InGaZnO4 (amorphous), In atom (bonded to 6 O; 3.30 Å from the defect) at an O vacancy holding two H (charge 0; as two H on metals; the missing O was bonded to 2 In and 1 Zn; nearest metals In at 2.0 Å, In at 2.4 Å, Zn at 3.2 Å, Ga at 3.3 Å and Ga at 3.6 Å)
functional: HSE06 on r2SCAN geometries
remark: such values missed their lab check, which had only other elements; a learned potential made the glass
C_Q (e²qQ/h) of ¹¹⁵In: -227 MHz

Hf0.5Zr0.5O2 in the tetragonal P42/nmc structure with Y replacing 6.25% of the cations, charge-balanced by vacancies on 1.56% of the O sites, clamped to the polar phase's (111) plane at 0% biaxial strain, in its own lowest orientation, one quasi-random Hf15Zr15Y2O63 cell
functional: LDA
remark: the same calculation in r2SCAN+rVV10 missed its lab check
energy relative to the polar orthorhombic Pca2_1 film: 5.2 meV per formula unit

reaction PFCl2(g) + e⁻ → PFCl⁺(g) + Cl(g) + 2e⁻
functional: B2GP-PLYP-D3(BJ)//ωB97X-D3(BJ)
remark: not checked against measurements
thermodynamic threshold (T = 0 K): 12.09 eV

polar orthorhombic (Pca21) HfO2 with Pb on 6.25% of the cation sites and compensating vacancies on 3.12% of the O sites, stress-free, one quasi-random Hf30Pb2O62 cell, single domain, axis 1 the long one and 3 along the polarization as counted from fluorite
functional: PBEsol
remark: not checked against measurements
elastic stiffness coefficient c44 (Voigt notation): 85 GPa
elastic stiffness coefficient c55 (Voigt notation): 81 GPa
elastic stiffness coefficient c66 (Voigt notation): 108 GPa

HF adsorbed on Rh(211)
functional: detailed balance with unit sticking on r2SCAN+rVV10//rev-vdW-DF2
remark: the same calculation in rev-vdW-DF2 missed its lab check on binding energies; the slab's lower magnetic state isn't used
log10 of the thermal desorption rate constant k_des in s⁻¹ at 200 °C: 9.5
log10 of the thermal desorption rate constant k_des in s⁻¹ at 300 °C: 10.3
log10 of the thermal desorption rate constant k_des in s⁻¹ at 400 °C: 10.8

the gas-phase dissociative ionization e⁻ + C2H6 → CH3⁺ + CH3 + 2 e⁻, parent molecule: ethane
functional: PBE0-D3(BJ)//ωB97X-D3(BJ)
thermodynamic threshold (T = 0 K): 13.74 eV

gas-phase dissociation APTES⁺ → CH3CH2OSi(CH2CH2)(OCH2CH3)2 + CH2NH2⁺, parent molecule: (3-aminopropyl)triethoxysilane
functional: ωB97M-V//ωB97X-D3(BJ)
remark: not checked against measurements
dissociation energy at 0 K: 1.75 eV

polar orthorhombic (Pca21) ZrO2 with Sc on 6.25% of the cation sites and compensating vacancies on 1.56% of the O sites, (001) film at -1% biaxial strain, one quasi-random Zr30Sc2O63 cell, uniform polarization reversal with the polar and spacer layers swapping roles
functional: r2SCAN+rVV10
remark: not checked against measurements
polarization switching barrier: 37.5 meV per formula unit
energy of the switched state referenced to the as-built state, dopants staying on the same sites: 15.1 meV per formula unit
half the switched polarization along c: 52.2 μC/cm²